Simulation summary

HSE06+D3 gives tetragonal Tl₅Se₂Br (I4/mcm, No. 140) a calculated band gap of 0.34 eV.
r2SCAN+rVV10 gives rhombohedral cesium tungsten bromide (Cs₃W₂Br₉) (R3m, No. 160) a largest atomic moment of 1.88 μB and a magnetisation of 0.15 T.